Relaxed structures from a DFT study of these cases:
- triisobutylaluminium adsorbed on a full inhibitor layer of (dimethylamino)trimethylsilane (bound by SiMe3(NMe2) → SiC5H14N* + ½ H2; 2.0 per nm²) on bare Mo(110)
- the reaction Al(iBu)3 → C12H26Al* + H* (by C-H scission; Al(iBu)3 = triisobutylaluminium) at a full inhibitor layer of (dimethylamino)trimethylsilane (bound by SiMe3(NMe2) → SiC5H14N* + ½ H2; 2.0 per nm²) on bare Mo(110)
- the reaction [C5H14NSi]* + Al(iBu)3 → iBu* + [C5H14NSi]Al(iBu)2* (Al(iBu)3 = triisobutylaluminium) at a full inhibitor layer of (dimethylamino)trimethylsilane (bound by SiMe3(NMe2) → SiC5H14N* + ½ H2; 2.0 per nm²) on bare Mo(110)
- triisobutylaluminium adsorbed on a full inhibitor layer of (dimethylamino)trimethylsilane (bound by SiMe3(NMe2) → SiC5H14N* + ½ H2; 2.0 per nm²), less one molecule per cell, on bare Mo(110)
- the reaction Al(iBu)3 → Al(iBu)2* + iBu* (Al(iBu)3 = triisobutylaluminium) at a full inhibitor layer of (dimethylamino)trimethylsilane (bound by SiMe3(NMe2) → SiC5H14N* + ½ H2; 2.0 per nm²), less one molecule per cell, on bare Mo(110)

They can include metastable forms and reference structures, such as a clean host or a free molecule. Learned potentials proposed many of the starting structures, and made any amorphous part.

A slab (AlC22H55Mo88N2Si2), relaxed in r2SCAN+rVV10 with the first 44 atoms held:
170
Lattice="12.9631 0 0 -6.1003 11.8623 0 0 0 27.5" pbc="T T F"
Mo 6.482 0 6
Mo 9.15 0.539 6
Mo 11.819 1.078 6
Mo 1.525 1.618 6
Mo 4.194 2.157 6
Mo 6.863 2.696 6
Mo 9.532 3.235 6
Mo -0.762 3.774 6
Mo 1.906 4.314 6
Mo 4.575 4.853 6
Mo 7.244 5.392 6
Mo -3.05 5.931 6
Mo -0.381 6.47 6
Mo 2.288 7.01 6
Mo 4.957 7.549 6
Mo 7.625 8.088 6
Mo -2.669 8.627 6
Mo 0 9.166 6
Mo 2.669 9.706 6
Mo 5.338 10.245 6
Mo -4.957 10.784 6
Mo -2.288 11.323 6
Mo 0 0 8.223
Mo 2.669 0.539 8.223
Mo 5.338 1.078 8.223
Mo 8.007 1.618 8.223
Mo 10.676 2.157 8.223
Mo 0.381 2.696 8.223
Mo 3.05 3.235 8.223
Mo 5.719 3.774 8.223
Mo 8.388 4.314 8.223
Mo -1.906 4.853 8.223
Mo 0.763 5.392 8.223
Mo 3.431 5.931 8.223
Mo 6.1 6.47 8.223
Mo 8.769 7.01 8.223
Mo -1.525 7.549 8.223
Mo 1.144 8.088 8.223
Mo 3.813 8.627 8.223
Mo 6.482 9.166 8.223
Mo -3.813 9.706 8.223
Mo -1.144 10.245 8.223
Mo 1.525 10.784 8.223
Mo 4.194 11.323 8.223
Mo 11.82 1.089 10.446
Mo -0.753 3.76 10.422
Mo 4.578 4.838 10.436
Mo 7.603 8.106 10.438
Mo 6.481 -0.001 10.455
Mo 9.149 0.537 10.45
Mo 1.534 1.622 10.464
Mo 4.195 2.133 10.455
Mo 6.879 2.708 10.465
Mo 9.539 3.237 10.463
Mo 1.901 4.314 10.463
Mo 7.245 5.405 10.467
Mo 9.894 5.922 10.468
Mo -0.372 6.475 10.489
Mo 2.302 7.026 10.481
Mo 4.954 7.546 10.457
Mo -2.677 8.615 10.479
Mo -0.008 9.161 10.469
Mo 2.652 9.693 10.48
Mo 5.322 10.239 10.458
Mo -4.942 10.802 10.467
Mo -2.28 11.312 10.46
Mo -0.005 0.03 12.57
Mo 5.322 1.094 12.58
Mo 7.999 1.621 12.563
Mo 10.676 2.187 12.576
Mo 0.388 2.68 12.632
Mo 3.033 3.292 12.586
Mo 5.684 3.788 12.574
Mo -1.94 4.84 12.575
Mo 0.796 5.383 12.586
Mo 3.482 5.964 12.597
Mo 6.128 6.473 12.575
Mo 8.807 6.955 12.632
Mo -1.55 7.571 12.63
Mo 6.533 9.166 12.561
Mo -3.811 9.709 12.59
Mo -1.143 10.224 12.584
Mo 1.512 10.801 12.576
Mo 4.202 11.365 12.558
Mo 2.652 0.535 12.719
Mo 1.137 8.074 12.748
Mo 3.822 8.647 12.723
Mo 8.315 4.247 12.764
C -2.671 6.346 14.362
H 4.737 9.595 14.395
C 1.502 3.36 14.488
H -1.997 5.419 14.515
H 2.616 3.565 14.593
H 0.084 7.928 14.63
H -2.044 7.129 14.852
H 12.421 0.294 15.049
H 1.081 4.268 14.963
Al 2.831 7.429 14.963
H 4.733 0.53 15.122
N 2.62 0.695 15.119
H 0.729 10.622 15.103
N 8.346 4.246 15.152
C 4.297 8.888 15.171
H 8.777 2.177 15.264
H 10.198 3.226 15.333
H 6.302 4.82 15.336
H 6.912 7.137 15.319
H -0.915 10.011 15.263
H -4.715 10.846 15.349
H 4.129 2.176 15.359
H 6.612 3.079 15.422
C 0.884 7.853 15.425
H 5.124 8.206 15.379
H -2.981 10.521 15.396
H 4.227 11.688 15.402
C 3.949 1.129 15.607
Si 1.351 1.893 15.633
H 3.729 5.047 15.582
H 2.587 11.083 15.552
H 11.87 1.802 15.742
C 9.163 3.12 15.666
C 6.988 4.063 15.72
Si 9.036 5.853 15.659
C -3.758 11.226 15.709
C -0.301 1.051 15.804
H 0.657 6.853 15.833
C 0.014 10.209 15.821
C 3.656 5.993 16.134
C 7.687 7.064 16.083
C 3.543 11.152 16.071
H 4.7 6.333 16.209
H 8.128 8.063 16.169
C 4.087 9.777 16.418
C 0.505 8.928 16.468
H 6.204 10.219 16.559
H -0.196 10.981 16.565
H 4.036 0.992 16.694
H 12.599 0.576 16.786
H 9.132 3.073 16.762
H 7.007 4.116 16.818
H -3.768 11.271 16.808
H -1.488 8.201 16.858
H 7.228 6.806 17.043
H 3.404 11.769 16.965
H 1.382 9.192 17.07
H 3.36 9.297 17.084
H -2.097 4.992 17.165
C 5.397 9.861 17.203
C 9.943 5.564 17.282
C 1.731 2.367 17.41
C -0.573 8.411 17.42
H 2.661 2.915 17.537
H 2.224 5.127 17.482
H 4.475 3.913 17.639
C 3.176 5.669 17.555
H 5.688 8.874 17.57
H -2.756 6.53 17.719
H 0.921 3.002 17.783
H -0.264 7.488 17.915
H 9.311 5.046 18.009
H 2.16 7.542 17.999
H 1.764 1.482 18.053
H 5.311 10.533 18.063
H -0.814 9.149 18.191
C 4.197 4.77 18.258
H 5.113 5.34 18.448
C 2.938 6.904 18.417
H 3.855 7.497 18.497
H 3.83 4.397 19.219
H 2.634 6.629 19.43

A slab (AlC22H55Mo88N2Si2), relaxed in r2SCAN+rVV10 with the first 44 atoms held:
170
Lattice="12.9631 0 0 -6.1003 11.8623 0 0 0 27.5" pbc="T T F"
Mo 6.482 0 6
Mo 9.15 0.539 6
Mo 11.819 1.078 6
Mo 1.525 1.618 6
Mo 4.194 2.157 6
Mo 6.863 2.696 6
Mo 9.532 3.235 6
Mo -0.762 3.774 6
Mo 1.906 4.314 6
Mo 4.575 4.853 6
Mo 7.244 5.392 6
Mo -3.05 5.931 6
Mo -0.381 6.47 6
Mo 2.288 7.01 6
Mo 4.957 7.549 6
Mo 7.625 8.088 6
Mo -2.669 8.627 6
Mo 0 9.166 6
Mo 2.669 9.706 6
Mo 5.338 10.245 6
Mo -4.957 10.784 6
Mo -2.288 11.323 6
Mo 0 0 8.223
Mo 2.669 0.539 8.223
Mo 5.338 1.078 8.223
Mo 8.007 1.618 8.223
Mo 10.676 2.157 8.223
Mo 0.381 2.696 8.223
Mo 3.05 3.235 8.223
Mo 5.719 3.774 8.223
Mo 8.388 4.314 8.223
Mo -1.906 4.853 8.223
Mo 0.763 5.392 8.223
Mo 3.431 5.931 8.223
Mo 6.1 6.47 8.223
Mo 8.769 7.01 8.223
Mo -1.525 7.549 8.223
Mo 1.144 8.088 8.223
Mo 3.813 8.627 8.223
Mo 6.482 9.166 8.223
Mo -3.813 9.706 8.223
Mo -1.144 10.245 8.223
Mo 1.525 10.784 8.223
Mo 4.194 11.323 8.223
Mo 9.14 0.553 10.442
Mo -0.763 3.749 10.428
Mo 4.573 4.833 10.442
Mo 7.606 8.102 10.424
Mo 6.484 0.006 10.462
Mo 11.818 1.085 10.46
Mo 1.53 1.619 10.473
Mo 4.195 2.133 10.467
Mo 6.871 2.712 10.472
Mo 9.536 3.233 10.463
Mo 1.9 4.309 10.461
Mo 7.247 5.404 10.478
Mo 9.893 5.92 10.466
Mo -0.384 6.467 10.463
Mo 2.301 7.035 10.46
Mo 4.953 7.543 10.456
Mo -2.674 8.618 10.472
Mo 0.006 9.174 10.468
Mo 2.669 9.721 10.479
Mo 5.331 10.23 10.452
Mo -4.942 10.801 10.463
Mo -2.278 11.315 10.455
Mo 0.756 5.394 12.541
Mo 6.14 6.484 12.548
Mo 12.954 0.014 12.584
Mo 5.325 1.074 12.595
Mo 8.032 1.619 12.56
Mo 10.684 2.154 12.604
Mo 3.026 3.292 12.612
Mo 5.692 3.776 12.583
Mo -1.949 4.836 12.574
Mo 3.422 5.963 12.606
Mo 8.816 6.983 12.616
Mo -1.532 7.587 12.617
Mo 1.128 8.091 12.619
Mo 6.5 9.161 12.56
Mo -3.8 9.708 12.583
Mo -1.126 10.24 12.579
Mo 4.224 11.291 12.593
Mo 2.654 0.518 12.717
Mo 0.402 2.666 12.663
Mo 1.551 10.774 12.654
Mo 8.318 4.272 12.764
Mo 3.821 8.587 12.765
C -2.62 6.413 14.328
C 1.561 3.267 14.532
H -2.004 5.45 14.506
H 3.768 6.056 14.548
H 2.66 3.558 14.625
C 3.66 7.201 14.646
H -1.945 7.178 14.795
H 1.019 6.269 14.945
H 0.873 8.067 14.859
H 1.075 4.141 14.995
H 4.663 7.417 15.04
H 4.716 0.202 15.11
N 2.631 0.571 15.128
Al 3.635 10.386 15.127
H 7.6 0.016 15.198
H 12.303 0.553 15.228
N 8.32 4.445 15.167
H 4.275 1.908 15.333
H 8.656 2.376 15.35
H 6.308 5.123 15.319
H 7.021 7.455 15.263
H -3.091 10.363 15.305
H 6.522 3.363 15.375
H 10.127 3.352 15.39
H -4.811 10.801 15.364
C 1.221 7.209 15.474
C 4 0.883 15.596
Si 9.067 6.034 15.641
Si 1.471 1.845 15.722
C 9.088 3.307 15.722
C 6.943 4.322 15.7
C -3.812 11.103 15.681
C 2.686 7.329 15.836
C -0.239 1.17 16.028
C 7.766 7.304 16.047
H 5.966 10.251 16.005
C 2.224 11.541 15.964
H 9.005 0.546 16.058
H -0.905 2.036 16.124
H 8.257 8.271 16.193
H 2.835 8.326 16.274
H -0.233 10.439 16.327
H 0.571 7.225 16.355
H 5.229 8.735 16.377
C 5.056 9.817 16.443
H 2.848 5.293 16.549
H 4.088 0.748 16.681
H 9.049 3.297 16.819
H 6.938 4.344 16.8
H -3.758 11.105 16.78
H 6.314 1.248 16.906
C 3.039 6.306 16.919
H -0.281 0.612 16.966
H 7.262 7.044 16.983
H -2.1 5.116 17.146
H 0.89 9.306 17.064
H 4.095 6.372 17.189
C 0.419 10.281 17.193
C -2.956 5.785 17.25
C 1.47 11.381 17.287
C 2.063 2.395 17.422
H 3.028 2.905 17.404
H -2.577 6.76 17.574
C 6.938 0.848 17.71
H 1.329 3.097 17.83
H 2.446 6.453 17.826
H 7.708 1.593 17.924
C 4.98 10.197 17.929
H 4.613 11.23 18.021
H 2.133 1.56 18.126
H 9.372 5.404 18.055
H -0.206 10.239 18.091
H 7.081 10.779 18.099
H 2.18 11.102 18.073
H 3.039 9.236 18.24
H 6.746 9.109 18.544
H 6.317 0.74 18.605
C 6.357 10.13 18.597
H 4.429 8.266 18.72
C 4.028 9.283 18.698
H 3.904 9.614 19.733
H 6.311 10.419 19.652

A slab (AlC22H55Mo88N2Si2), relaxed in r2SCAN+rVV10 with the first 44 atoms held:
170
Lattice="12.9631 0 0 -6.1003 11.8623 0 0 0 27.5" pbc="T T F"
Mo 6.482 0 6
Mo 9.15 0.539 6
Mo 11.819 1.078 6
Mo 1.525 1.618 6
Mo 4.194 2.157 6
Mo 6.863 2.696 6
Mo 9.532 3.235 6
Mo -0.762 3.774 6
Mo 1.906 4.314 6
Mo 4.575 4.853 6
Mo 7.244 5.392 6
Mo -3.05 5.931 6
Mo -0.381 6.47 6
Mo 2.288 7.01 6
Mo 4.957 7.549 6
Mo 7.625 8.088 6
Mo -2.669 8.627 6
Mo 0 9.166 6
Mo 2.669 9.706 6
Mo 5.338 10.245 6
Mo -4.957 10.784 6
Mo -2.288 11.323 6
Mo 0 0 8.223
Mo 2.669 0.539 8.223
Mo 5.338 1.078 8.223
Mo 8.007 1.618 8.223
Mo 10.676 2.157 8.223
Mo 0.381 2.696 8.223
Mo 3.05 3.235 8.223
Mo 5.719 3.774 8.223
Mo 8.388 4.314 8.223
Mo -1.906 4.853 8.223
Mo 0.763 5.392 8.223
Mo 3.431 5.931 8.223
Mo 6.1 6.47 8.223
Mo 8.769 7.01 8.223
Mo -1.525 7.549 8.223
Mo 1.144 8.088 8.223
Mo 3.813 8.627 8.223
Mo 6.482 9.166 8.223
Mo -3.813 9.706 8.223
Mo -1.144 10.245 8.223
Mo 1.525 10.784 8.223
Mo 4.194 11.323 8.223
Mo 11.817 1.087 10.442
Mo -0.748 3.765 10.428
Mo 4.582 4.837 10.432
Mo 7.601 8.11 10.433
Mo 9.147 0.536 10.451
Mo 1.535 1.624 10.462
Mo 4.195 2.13 10.451
Mo 6.88 2.704 10.464
Mo 9.538 3.237 10.458
Mo 1.902 4.319 10.463
Mo 7.244 5.406 10.463
Mo 9.895 5.925 10.466
Mo -0.373 6.477 10.494
Mo 2.298 7.026 10.488
Mo 4.954 7.544 10.457
Mo -2.677 8.617 10.476
Mo -0.009 9.158 10.475
Mo 2.655 9.689 10.482
Mo 5.318 10.238 10.463
Mo -4.941 10.806 10.465
Mo -2.28 11.313 10.459
Mo 0.379 11.857 10.456
Mo 0.005 0.032 12.566
Mo 5.321 1.086 12.586
Mo 7.994 1.624 12.551
Mo 10.673 2.19 12.573
Mo 0.381 2.674 12.619
Mo 3.042 3.299 12.57
Mo 5.682 3.788 12.572
Mo -1.948 4.849 12.573
Mo 0.805 5.386 12.621
Mo 3.478 5.981 12.599
Mo 6.124 6.474 12.576
Mo 8.8 6.96 12.613
Mo -1.546 7.578 12.646
Mo 6.535 9.173 12.556
Mo -3.801 9.717 12.588
Mo -1.149 10.231 12.586
Mo 1.498 10.795 12.573
Mo 4.202 11.371 12.566
Mo 2.649 0.541 12.74
Mo 3.834 8.634 12.739
Mo 8.315 4.25 12.753
Mo 1.122 8.059 12.765
C 1.508 3.443 14.414
C -2.729 6.366 14.352
H 4.84 9.543 14.382
H 2.63 3.627 14.53
H -2.093 5.421 14.521
H -2.086 7.145 14.829
H 0.234 8.288 14.765
H 1.108 4.368 14.879
Al 2.869 7.419 15.02
H 4.107 11.734 15.031
H 12.364 0.485 15.146
N 8.343 4.257 15.127
H 6.723 7.052 15.149
H 4.701 0.476 15.244
N 2.608 0.776 15.152
H 8.933 2.234 15.249
C 4.292 8.933 15.174
H 2.456 11.096 15.156
H 4.203 2.176 15.329
H 10.268 3.388 15.345
H 6.262 4.68 15.31
H 6.701 2.967 15.406
H -4.76 10.95 15.394
C 1.094 8.294 15.491
H 5.088 8.285 15.55
H -3.028 10.607 15.485
Si 1.363 2.024 15.625
Si 8.92 5.913 15.614
H 1.295 9.365 15.613
C 3.948 1.166 15.654
C 9.238 3.203 15.659
C 7.004 3.978 15.697
C 3.385 11.252 15.715
H 11.901 2.031 15.823
H 3.457 4.997 15.787
C -3.807 11.325 15.766
C -0.307 1.243 15.878
C 7.497 7.079 15.92
H 7.877 8.106 15.93
H -0.563 6.069 15.961
H 4.753 6.121 15.959
C 3.69 5.983 16.209
C 3.944 9.957 16.273
H -1.539 8.502 16.445
H 9.278 0.117 16.506
H 1.062 5.709 16.537
H 6.009 10.543 16.508
H 3.989 1.112 16.75
H 9.189 3.158 16.754
H 7.024 4.039 16.793
C 0.161 6.286 16.75
C 0.477 7.774 16.806
H -0.351 0.803 16.878
H 7.04 6.867 16.892
H 3.168 9.539 16.928
H -3.836 11.398 16.864
C 5.178 10.22 17.136
C -0.751 8.596 17.2
C 1.782 2.64 17.347
H -2.39 5.084 17.334
C 9.692 5.724 17.316
H -0.5 9.658 17.272
H 2.682 3.249 17.388
H 1.226 7.915 17.596
H 0.951 3.264 17.691
H 4.553 3.879 17.667
H -0.251 5.933 17.699
C 3.595 5.854 17.742
H -2.973 6.708 17.685
H 5.492 9.313 17.652
H 4.99 10.992 17.889
H 8.96 5.32 18.023
H 2.582 5.528 18.005
H 1.887 1.82 18.064
H 5.601 5.19 18.192
H 3.201 7.953 18.21
H -1.162 8.276 18.163
C 4.581 4.798 18.257
H 4.9 7.481 18.283
C 3.88 7.148 18.492
H 4.392 4.54 19.303
H 3.799 7.004 19.573

A slab (AlC22H55Mo88N2Si2), relaxed in r2SCAN+rVV10 with the first 44 atoms held:
170
Lattice="12.9631 0 0 -6.1003 11.8623 0 0 0 27.5" pbc="T T F"
Mo 6.482 0 6
Mo 9.15 0.539 6
Mo 11.819 1.078 6
Mo 1.525 1.618 6
Mo 4.194 2.157 6
Mo 6.863 2.696 6
Mo 9.532 3.235 6
Mo -0.762 3.774 6
Mo 1.906 4.314 6
Mo 4.575 4.853 6
Mo 7.244 5.392 6
Mo -3.05 5.931 6
Mo -0.381 6.47 6
Mo 2.288 7.01 6
Mo 4.957 7.549 6
Mo 7.625 8.088 6
Mo -2.669 8.627 6
Mo 0 9.166 6
Mo 2.669 9.706 6
Mo 5.338 10.245 6
Mo -4.957 10.784 6
Mo -2.288 11.323 6
Mo 0 0 8.223
Mo 2.669 0.539 8.223
Mo 5.338 1.078 8.223
Mo 8.007 1.618 8.223
Mo 10.676 2.157 8.223
Mo 0.381 2.696 8.223
Mo 3.05 3.235 8.223
Mo 5.719 3.774 8.223
Mo 8.388 4.314 8.223
Mo -1.906 4.853 8.223
Mo 0.763 5.392 8.223
Mo 3.431 5.931 8.223
Mo 6.1 6.47 8.223
Mo 8.769 7.01 8.223
Mo -1.525 7.549 8.223
Mo 1.144 8.088 8.223
Mo 3.813 8.627 8.223
Mo 6.482 9.166 8.223
Mo -3.813 9.706 8.223
Mo -1.144 10.245 8.223
Mo 1.525 10.784 8.223
Mo 4.194 11.323 8.223
Mo -0.765 3.768 10.42
Mo 4.582 4.825 10.446
Mo 2.3 6.994 10.442
Mo 7.616 8.104 10.42
Mo 5.337 10.249 10.434
Mo -2.302 11.335 10.425
Mo 6.48 0.009 10.454
Mo 9.125 0.526 10.472
Mo 11.815 1.088 10.451
Mo 1.52 1.627 10.465
Mo 4.192 2.134 10.465
Mo 6.875 2.708 10.469
Mo 9.538 3.239 10.465
Mo 1.899 4.312 10.486
Mo 7.255 5.403 10.479
Mo 9.907 5.93 10.473
Mo -0.375 6.485 10.489
Mo 4.949 7.532 10.459
Mo -2.679 8.612 10.472
Mo 0.016 9.186 10.451
Mo 2.667 9.696 10.48
Mo -4.943 10.802 10.455
Mo 6.129 6.477 12.543
Mo 6.528 9.15 12.546
Mo -1.125 10.238 12.53
Mo 12.927 0.007 12.569
Mo 5.346 1.08 12.602
Mo 8.013 1.622 12.579
Mo 10.667 2.188 12.583
Mo 3.019 3.244 12.637
Mo 5.686 3.765 12.581
Mo -1.926 4.862 12.589
Mo 0.755 5.369 12.599
Mo 8.845 6.982 12.635
Mo 3.901 8.685 12.556
Mo -3.819 9.689 12.594
Mo 4.219 11.341 12.572
Mo 2.664 0.501 12.666
Mo 0.394 2.667 12.66
Mo 3.403 5.915 12.7
Mo -1.491 7.612 12.689
Mo 1.194 8.035 12.685
Mo 8.306 4.281 12.753
Mo 1.52 10.768 12.81
C -2.639 6.401 14.373
C 2.01 6.493 14.414
H -2.026 5.435 14.538
H 4.233 6.061 14.455
C 1.483 3.009 14.582
H 1.572 7.557 14.6
H 2.837 10.399 14.624
H 2.61 3.144 14.661
H -1.951 7.162 14.831
Al 0.072 9.565 14.768
H 1.257 5.863 14.922
H 3.784 8.571 14.886
H 12.254 0.058 15.009
H -3.185 10.132 15.021
N 2.526 0.34 15.094
H 1.1 3.892 15.11
C 3.361 6.428 15.15
H 4.598 0.002 15.192
N 8.288 4.455 15.154
H 7.089 7.569 15.244
H -4.911 10.556 15.171
C 1.917 10.563 15.233
H 8.655 2.399 15.269
H 6.473 3.389 15.341
H 6.295 5.152 15.305
H 8.818 0.621 15.426
H 4.129 1.69 15.443
H 10.107 3.385 15.398
C -3.905 10.823 15.493
C 3.901 7.769 15.631
C 3.854 0.655 15.661
Si 1.294 1.527 15.677
C 9.058 3.315 15.696
C 6.913 4.335 15.681
Si 9.036 6.025 15.668
C 12.595 0.689 15.843
H 4.966 7.692 15.848
H 6.444 0.985 15.858
H 3.307 4.397 15.937
H 1.972 9.667 15.875
H 11.823 1.455 15.97
C 7.77 7.337 16.065
C 2.207 11.792 16.106
C 3.412 5.418 16.295
H 8.319 8.258 16.291
H -1.89 9.213 16.317
H 3.391 8.107 16.536
C -0.819 9.267 16.544
H -3.818 10.687 16.583
H 12.6 0.064 16.743
H 3.876 0.489 16.746
C 7.091 0.646 16.67
H 8.985 3.26 16.79
H 6.903 4.345 16.782
H 4.367 5.496 16.82
H 4.082 10.947 16.808
H 1.503 7.679 16.937
H 2.615 5.619 17.015
H 7.205 7.061 16.962
H -0.858 7.194 17.086
H -0.7 10.221 17.08
C 3.197 11.44 17.217
H 7.389 1.52 17.256
H -2.232 5.063 17.279
C 9.834 5.683 17.334
H 0.412 11.858 17.33
C 1.718 2.005 17.449
H 2.652 2.564 17.532
C -0.518 8.135 17.535
H 9.625 0.473 17.755
H 0.918 2.644 17.837
H -2.855 6.629 17.8
C 0.964 7.973 17.836
H 2.739 10.764 17.946
H 9.125 5.192 18.008
H 1.782 1.136 18.11
H 1.395 8.91 18.202
H 1.137 7.207 18.597
H -2.346 8.541 18.658
C -1.284 8.356 18.84
H -0.887 9.237 19.355
H -1.195 7.502 19.519

A slab (AlC22H55Mo88N2Si2), relaxed in r2SCAN+rVV10 with the first 44 atoms held:
170
Lattice="12.9631 0 0 -6.1003 11.8623 0 0 0 27.5" pbc="T T F"
Mo 6.482 0 6
Mo 9.15 0.539 6
Mo 11.819 1.078 6
Mo 1.525 1.618 6
Mo 4.194 2.157 6
Mo 6.863 2.696 6
Mo 9.532 3.235 6
Mo -0.762 3.774 6
Mo 1.906 4.314 6
Mo 4.575 4.853 6
Mo 7.244 5.392 6
Mo -3.05 5.931 6
Mo -0.381 6.47 6
Mo 2.288 7.01 6
Mo 4.957 7.549 6
Mo 7.625 8.088 6
Mo -2.669 8.627 6
Mo 0 9.166 6
Mo 2.669 9.706 6
Mo 5.338 10.245 6
Mo -4.957 10.784 6
Mo -2.288 11.323 6
Mo 0 0 8.223
Mo 2.669 0.539 8.223
Mo 5.338 1.078 8.223
Mo 8.007 1.618 8.223
Mo 10.676 2.157 8.223
Mo 0.381 2.696 8.223
Mo 3.05 3.235 8.223
Mo 5.719 3.774 8.223
Mo 8.388 4.314 8.223
Mo -1.906 4.853 8.223
Mo 0.763 5.392 8.223
Mo 3.431 5.931 8.223
Mo 6.1 6.47 8.223
Mo 8.769 7.01 8.223
Mo -1.525 7.549 8.223
Mo 1.144 8.088 8.223
Mo 3.813 8.627 8.223
Mo 6.482 9.166 8.223
Mo -3.813 9.706 8.223
Mo -1.144 10.245 8.223
Mo 1.525 10.784 8.223
Mo 4.194 11.323 8.223
Mo -0.766 3.765 10.421
Mo 4.584 4.831 10.449
Mo 2.301 6.994 10.444
Mo 7.612 8.105 10.417
Mo 0.016 9.184 10.449
Mo 5.339 10.252 10.439
Mo -2.302 11.335 10.42
Mo 6.48 0.007 10.458
Mo 9.126 0.526 10.472
Mo 11.816 1.088 10.453
Mo 1.518 1.626 10.465
Mo 4.194 2.133 10.463
Mo 6.875 2.709 10.468
Mo 9.536 3.237 10.463
Mo 1.903 4.312 10.483
Mo 7.253 5.404 10.476
Mo 9.905 5.927 10.47
Mo -0.376 6.483 10.485
Mo 4.949 7.537 10.459
Mo -2.678 8.61 10.467
Mo 2.666 9.697 10.483
Mo -4.941 10.801 10.459
Mo -1.133 10.229 12.523
Mo 12.939 0.008 12.582
Mo 5.345 1.079 12.602
Mo 8.011 1.624 12.573
Mo 10.67 2.184 12.585
Mo 3.021 3.248 12.622
Mo 5.689 3.771 12.58
Mo -1.929 4.862 12.587
Mo 0.751 5.366 12.588
Mo 6.13 6.479 12.553
Mo 8.831 6.981 12.618
Mo 3.894 8.697 12.562
Mo 6.518 9.157 12.553
Mo -3.82 9.689 12.591
Mo 4.215 11.341 12.578
Mo 2.678 0.494 12.668
Mo 0.397 2.661 12.667
Mo 3.409 5.937 12.7
Mo -1.504 7.612 12.682
Mo 1.192 8.042 12.682
Mo 8.312 4.269 12.758
Mo 1.519 10.761 12.797
C -2.692 6.423 14.357
C 1.98 6.46 14.382
H -2.091 5.458 14.543
H 4.227 6.239 14.467
C 1.505 3.012 14.577
H 2.622 3.212 14.639
H 1.5 7.51 14.578
H 2.642 10.736 14.592
H -2.016 7.179 14.83
Al 0.048 9.556 14.786
H 1.229 5.801 14.859
H 12.411 0.01 15.035
H 3.582 8.607 15.02
H 4.776 0.178 15.14
N 2.675 0.392 15.086
H 1.092 3.877 15.112
N 8.342 4.402 15.157
C 3.306 6.441 15.163
H 6.754 7.262 15.152
H -2.909 10.208 15.15
H -4.659 10.538 15.196
H 8.991 2.403 15.279
H 6.271 4.838 15.289
C 1.753 10.669 15.289
H 4.205 1.843 15.365
H 6.686 3.125 15.442
H 7.658 0.917 15.497
H 10.283 3.577 15.46
C 3.997 0.798 15.608
Si 8.934 6.051 15.616
C -3.683 10.876 15.552
H 10.046 0.342 15.712
Si 1.408 1.533 15.682
C 9.243 3.368 15.717
C 6.996 4.139 15.712
H 3.527 4.37 15.801
C 3.661 7.796 15.76
C -0.217 0.646 15.868
C 7.514 7.225 15.937
H 2.104 9.829 15.904
H 11.968 1.403 15.998
H 7.914 8.24 16.019
C 7.94 0.076 16.147
H 4.685 7.799 16.138
C 3.434 5.361 16.236
H -1.603 8.41 16.439
C 9.394 0.239 16.584
H 2.983 8.032 16.587
C -0.766 9.109 16.572
H 4.047 0.661 16.695
H 0.793 6.869 16.661
H -3.651 10.808 16.651
H 12.76 0.021 16.767
H 9.139 3.311 16.808
H 6.992 4.227 16.81
H 4.329 5.547 16.835
H 2.572 5.373 16.906
H 7.046 6.968 16.894
H -1.249 10.05 16.868
H 3.616 11.211 17.134
H -0.104 11.79 17.136
H 9.546 1.105 17.235
H -2.327 5.294 17.314
C 9.726 5.896 17.315
C 7.04 0.116 17.376
C 1.842 2.04 17.444
H 2.753 2.637 17.509
C 0.382 7.125 17.638
H -2.977 6.894 17.678
C 0.099 8.619 17.744
H 1.064 9.14 17.722
H 1.023 2.652 17.837
H -0.541 6.554 17.766
H 7.107 1.097 17.856
H 9.032 5.46 18.04
H 1.948 1.181 18.113
H 1.252 11.234 18.113
H 1.087 6.795 18.406
C -0.553 8.931 19.091
H -1.528 8.439 19.162
H -0.713 10.004 19.212
H 0.059 8.581 19.928
